DFT results

| compound | space group | system | functional | remark | result |
|---|---|---|---|---|---|
| Hg2Li2SrP2 | #166 | - | MACE-MPA-0 (machine-learned potential) | - | volume 21.5 Å³/atom |
| VNi7Ge2 | I4/mmm | at 6 GPa | optB88-vdW | - | volume 12.3 Å³/atom |
| RhCu5 | #123 | - | AM05 | doubtful: it includes the strain energy of another functional's geometry | heat of formation 0.05 eV atom⁻¹ |
| ScPtCu2 | #123 | - | r2SCAN meta-GGA | - | volume 14.6 Å³/atom |